When PrPt [Cmcm] is calculated with r2SCAN, with independent particles, the film's extinction coefficient k at 193 nm is 1.92, the film's refractive index n at 193 nm is 1.43 and the thickness for an optical density of 3 at 193 nm is 57 nm.
We ran r2SCAN with independent particles and HSE06's gap, where absorption reaches 1 per μm on AgMgInSe3 [Cm] (remark: by direct transitions alone, 0.19 eV above the indirect gap) and found that its photon energy at which absorption reaches 1 per μm is 1.40 eV.
We ran r2SCAN+rVV10 on the (10-10) surface of Ba(OH)I [P63mc] and found that its ionization energy is 5.94 eV.
When Hf6PtAl2 [P-62m] is calculated with r2SCAN, from the optical spectrum, the plasma energy of the free electrons is 3.85 eV.
When CdGaSbS [R3m] (temperature: 300, bands: hse06, carriers: electrons, doping: 18) is calculated with phonons at Γ and the response to a field (r2SCAN), the static permittivity, as AMSET was given it is 12.5 and the polar phonon's effective energy is 30 meV.
We ran Boltzmann equation in r2SCAN, with Te's mass set to 27.5 on MgBe2Te3 [Cc] (temperature: 300, mass of: Te, mass: 27.5) and found that its share of the lattice thermal conductivity that is tunnelling between modes at 300 K by the Boltzmann equation in r2SCAN, with one element's mass changed is 1.05 %, its share of the heat-carrying phonons' scattering that is by four-phonon collisions at 300 K by the Boltzmann equation in r2SCAN, with one element's mass changed is 7.2 %, its free path beyond which half of the heat is carried at 300 K by the Boltzmann equation in r2SCAN, with one element's mass changed is 151.7 nm, its lattice thermal conductivity along a at 300 K by the Boltzmann equation in r2SCAN, with one element's mass changed is 17.93 W/(m K), its lattice thermal conductivity along b at 300 K by the Boltzmann equation in r2SCAN, with one element's mass changed is 16.74 W/(m K) and its lattice thermal conductivity along c at 300 K by the Boltzmann equation in r2SCAN, with one element's mass changed is 17.40 W/(m K).
We ran r²SCAN on Rh2TiSi [I4/mmm] and found that its net magnetic moment is 0.00 μB/atom.
When CdPo (F-43m) is measured, the density is 7.2 g/cm³ (sphalerite). When cadmium polonide [F-43m] is calculated with r2SCAN+rVV10, the density is 7.08 g/cm³, the energy above competing phases is -179 meV/atom and the cohesive energy is 2.19 eV/atom.